When a pair made of S on the C site and Be on the Si site in 4H-silicon carbide is calculated with HSE06 hybrid DFT, the net spin moment (charge +1) is 1 μB and the net spin moment (charge 0) is 0 μB.
We ran HSE06 hybrid DFT on In on Hf's site next to interstitial F in monoclinic HfO2 (space group P21/c) (remark: In_Hf–F_i(0) can rearrange into a lower defect; the host may rearrange around In_Hf–F_i(0); In_Hf–F_i can rearrange into a lower defect) and found that its net spin moment (charge 0) is 0 μB.
We ran HSE06 hybrid DFT on a pair made of W on the Hf site and Si on the Hf site in HZO (space group #7) (ordered alloy structure) (remark: some electrons of Si_Hf–W_Hf(-6) may be the host's own; Si_Hf–W_Hf(-6) may not be converged; the host may rearrange around Si_Hf–W_Hf(-6)) and found that its net spin moment (charge -6) is 0 μB.
When a pair made of Y on the Al site and La on the Al site in α-alumina is calculated with HSE06 hybrid DFT, the net spin moment (charge +2) is 2 μB, the net spin moment (charge +1) is 1 μB, the net spin moment (charge 0) is 0 μB and the net spin moment (charge -1) is 1 μB.
When interstitial F in α-quartz silica is calculated with HSE06 hybrid DFT (remark: F_i can rearrange into a lower defect), the net spin moment (charge 0) is 1 μB and the net spin moment (charge -1) is 0 μB.
We ran HSE06 hybrid DFT on Al on Si's site next to Ga on Si's site in diamond cubic Si (space group Fd-3m) and found that its net spin moment (charge 0) is 0 μB, its net spin moment (charge -1) is 1 μB and its net spin moment (charge -2) is 0 μB.
When Cd on Ga's site next to Fe on Ga's site in wurtzite GaN (space group P63mc) is calculated with HSE06 hybrid DFT (remark: another spin is within 0.1 eV), the net spin moment (charge +1) is 3 μB.
When C on O's site next to interstitial F in monoclinic ZrO2 (space group P21/c) is calculated with HSE06 hybrid DFT (remark: C_O–F_i(+3) can rearrange into a lower defect; C_O–F_i can rearrange into a lower defect), the net spin moment (charge +3) is 0 μB.
We ran HSE06 hybrid DFT on Hf on Ga's site next to Sn on Ga's site in beta-Ga2O3 (space group C2/m) and found that its net spin moment (charge +2) is 0 μB.
We ran HSE06 hybrid DFT on a pair made of an O vacancy defect and Zn on the In site in bixbyite indium oxide (space group #206) and found that its net spin moment (charge +1) is 0 μB.
When a pair made of interstitial H and a N vacancy defect in beta-silicon nitride is calculated with HSE06 hybrid DFT, the net spin moment (charge +2) is 0 μB, the net spin moment (charge -2) is 0 μB and the net spin moment (charge -3) is 1 μB.
When B on Al's site next to Zr on Al's site in wurtzite AlN (space group P63mc) is calculated with HSE06 hybrid DFT, the net spin moment (charge +2) is 1 μB, the net spin moment (charge +1) is 0 μB, the net spin moment (charge 0) is 1 μB and the net spin moment (charge -1) is 2 μB.
We ran HSE06 hybrid DFT on a pair made of antisite B on the N sublattice and Al on the B site in h-boron nitride (space group #194) and found that its net spin moment (charge +2) is 0 μB, its net spin moment (charge +1) is 1 μB, its net spin moment (charge 0) is 0 μB, its net spin moment (charge -1) is 1 μB and its net spin moment (charge -2) is 0 μB.